Within ωB97M-V/C-PCM//B3LYP-D4, HF2⁻-induced Ge-H bond rupture in the GeH2(SiH3)-H cluster of SiGe, with NH4⁺, in water (with 3 extra waters treated explicitly, 1 mol L⁻¹ preassembled etchant, direct pathway involving no adduct) (remark: this method missed its lab check; ωB97M-V's barriers for Ge and SiGe are far above those from measured etch rates) is found to have an effective activation Gibbs energy at 25 °C (maximum rise above the lowest preceding minimum, reactants included) of 134.2 kJ/mol and a log10(k_Eyring/s⁻¹) per bond at 25 °C with 1 mol/L pre-associated etchant of -10.7.